First-principles data

Q: What does DFT-PBEsol give for a (110)-oriented surface of half-Heusler RhMnSb (6.4 Å thin film) (remark: doubtful)?
A: The near-E$_{F}$ spin polarization is -12.13 %.

Task: estimate the N12 result for Mn$_\text{Cu}$ in Al$_{6}$CuAg (space group Fm-3m) (1 of 4 replaced) (remark: doubtful).
Answer: near-E$_{F}$ spin polarization -4.87 %